First-principles data

unsupported (001) nanosheet comprising 6 cationic layers of t-ZrO2 (P42/nmc), Miller indices referred to a 3.6 × 3.6 × 5.2 Å cell, 4 H2O adsorbed per 26 Å² surface cell on each side
functional: LDA on r2SCAN+rVV10 geometries
remark: not checked against measurements; it may have no barrier to the lower form; only metastable
energy relative to the bulk monoclinic (P21/c) phase and free H2O at 0 K: -420.0 meV per cation